| crystal | symmetry | system | method | remark | result |
|---|---|---|---|---|---|
| InAl4GaSe5S | Cm | - | DFT (LDA) | - | hole eff. mass (directional harmonic avg.) 0.376 m0 |
| Ag3AsS4 | I-42m | - | DFT-HSE06 | - | formation energy -0.17 eV per atom |
| HfPt4S2Se8 | P-3m1 | P on the Se site (site 1 of 4), 3.12% P-doped | optB88-vdW | - | theoretical occupied-unoccupied gap 0.000 eV |
| NiCu3 | P-6m2 | (11-20) surface, 7.5 Å film | DFT-HSE06 | doubtful: the cells may be in different spin or electronic states, so their differences needn't come from the stated change | net magnetic moment μ 0.24 μ_B/atom |
| (111)-oriented Ca2RuH6 surface | Fm-3m | 4.1-Å-thick slab | MACE-MPA-0 (machine-learned potential) | - | E_surf 0.58 J/m^2 |
| GaAlBAs3 | Cm | (010) surface, 5.6 Å film | WC | - | ionization energy 5.09 eV |
| (010)-oriented delta-manganese orthogermanate surface | - | 9.3-Å-thick slab | DFT-HSE06 | not the ground state | ionization energy 5.10 eV |
| SrZn3Ga | I4mm | neutral Zn self-interstitial, pure-element reservoirs, 25-atom supercell | DFT-r2SCAN | - | ΔE_f 1.30 eV |
| Pb5SnSe4S2 | P2/m | - | PET-OMat-S (machine-learned potential) | - | formation energy -0.53 eV per atom |
| HfV3Ga2N2 | P3m1 | neutral antisite vanadium on the Hf sublattice, pure-element reservoirs, 32-atom supercell | DFT-HSE06 | doubtful: it includes the strain energy of another functional's geometry | ΔE_f 0.40 eV |
| Ga4NPAs2 | P-4m2 | neutral antisite N on the P sublattice, simulation box of 32 atoms | DFT-r2SCAN | - | average outward relaxation of the first-neighbor shell around the defect -0.284 Å; largest host-atom relaxation distance 0.284 Å |
| NbVFe2 | P4/mmm | - | DFT-PBEsol | - | V/N 12.5 Å³ per atom |
| ordered Rb0.4Na0.6Br | C2/m | - | DFT-HSE06 | - | cell parameter a 15.84 Å; b-axis length 4.539 Å; lattice parameter c 11.36 Å; crystallographic density D_x 3.178 g/cc; avg. NN distance r_NN 3.023 Å; β angle of the conventional unit cell 125.1 degrees |
| molybdenum dichloride dioxide | Pmc2_1 | atomically thin sheet, 1L | HISS+SOC | - | ionization energy 9.62 eV |
| HfS2Cl2 | - | I substituting for Cl in a sheet, 1 in 12 | HSE03 | - | ionization energy 6.57 eV |
| (101)-oriented SrNi2Si2 surface | I4/mmm | 11.2-Å-thick slab | DFT-r2SCAN | - | avg. NN distance r_NN 2.391 Å; z_max − z_min of the slab's atomic positions 10.08 Å; shortest interatomic distance 2.174 Å |
| (11-20)-oriented ordered Ta0.5Nb0.5N surface | P-6m2 | 7.3-Å-thick slab | MACE-MPA-0 (machine-learned potential) | - | E_surf 2.57 J/m^2 |
| CdAl4P4Se | R3m | neutral P-on-Al antisite (site 1 of 4), 40-atom cell | DFT-PBEsol | - | theoretical occupied-unoccupied gap 0.000 eV |
| Sc2Pt8As | P4/mmm | neutral Sc vacancy, 33-atom cell | DFT-PBEsol | - | electronic density of states near the Fermi level (within about 0.4 eV) 0.556 states/eV per atom |
| Zr2ZnN | R-3m | Hf substituting for Zr, 1 in 14 | r²SCAN+rVV10 | - | electronic density of states near the Fermi level (within about 0.4 eV) 0.432 states/eV per atom |
| Nb3V4Sn2 | P-3m1 | - | DFT-PBEsol | - | bulk elastic modulus 175 GPa |
| LaYBC2 | I4mm | neutral antisite B on the C sublattice (site 2 of 2), simulation box of 25 atoms | r²SCAN+SOC | - | electronic density of states near the Fermi level (within about 0.4 eV) 0.271 states/eV per atom |
| (10-11)-oriented HfNiSi surface | R-3m | 7.0-Å-thick slab | DFT-PBEsol | - | WF 4.15 eV |
| Hf3W3C4Si2 | P3m1 | - | DFT-HSE06 | - | electronic density of states near the Fermi level (within about 0.4 eV) 0.341 states/eV per atom; G_VRH 106.1 GPa; isotropic Young's modulus in the Voigt–Reuss–Hill (VRH) scheme 276.9 GPa; stiffness matrix element C11 318.2 GPa; stiffness matrix element C12 153.1 GPa; stiffness matrix element C13 215.3 GPa |